Simulation summary

With r²SCAN, we obtain for an O atom (bonded to 2 Ga and 1 Zn; 3.34 Å from the defect) at interstitial H (charge +1; as a hydroxyl; nearest metals In at 2.4 Å, In at 2.6 Å, Ga at 2.9 Å, Ga at 3.0 Å and Zn at 3.2 Å) in amorphous InGaZnO4 of low density (5.24 g/cm³) (remark: such values missed their lab check; a learned potential made the glass) a ¹⁷O QCC (C_Q) of -4.81 MHz and a quadrupolar asymmetry parameter η$_{Q}$ of 0.85.